Calculated properties

r2SCAN+rVV10 gives UTe₄Cl₆ (space group C2/m, #12) a Bader volume averaged over U sites of 18.6 Å^3, a Bader volume averaged over Te sites of 36.4 Å^3 and a Bader volume averaged over Cl sites of 32.8 Å^3.
r2SCAN gives Pt₂InAl (space group Pmmm, #47) a Bader volume averaged over Pt sites of 22.0 Å^3, a Bader volume averaged over In sites of 15.7 Å^3 and a Bader volume averaged over Al sites of 4.7 Å^3.